[r²SCAN] PrHg [Pm-3m]: abs(m_s) on Pr (SOC, no 4f moments) = 0.23 μB, total spin moment without the 4f contribution (with SOC) = 0.49 μB per formula unit